First-principles data

With ωB97X-D3(BJ), we obtain for gaseous CdMe (name: methylcadmium) a distance between the cadmium and carbon atoms of 2.223 angstrom.